DFT results

In2PAs [I-42d], (110) surface, 4.3 Å film
functional: DFT-PBEsol
remark: doubtful: it includes the strain energy of another functional's geometry
surface energy: 0.5 J/m²

wurtzite BP (11-20) surface, 9.5 Å film
functional: DFT-r2SCAN
surface energy: 1.7 J/m²

fluorite-type SrF<sub>2</sub> (110) surface, 10.0 Å film
functional: DFT-PBEsol
remark: doubtful: it includes the strain energy of another functional's geometry
surface energy: 0.6 J/m²
measured: SrF2 (fluorite, Fm-3m): surface energy 0.42 J/m² (controlled cleavage)

In<sub>3</sub>La (111) surface [Pm-3m, cubic], 5.4 Å film
functional: DFT (LDA)
remark: doubtful: it includes the strain energy of another functional's geometry
surface energy: 0.9 J/m²